Simulation summary

crystal; case; method; remark; mean nearest-neighbour distance of lutetium [Å]; distance from Lu to its closest neighboring atom [Å]; longest first-neighbour distance around the lutetium atom [Å]; deviation of the lutetium position from the ideal site [Å]; average first-shell distance around the replaced atom in the undoped lattice [Å]
ZnO (space group P63mc) with 1.39% Lu occupancy of the Zn sites (5.9×10²⁰ Lu atoms per cm³); periodically repeated neutral impurity with 3m point symmetry, at the pure host's r2SCAN lattice constants; r²SCAN; not checked against measurements; 2.071; 2.067; 2.083; 0.09; 1.973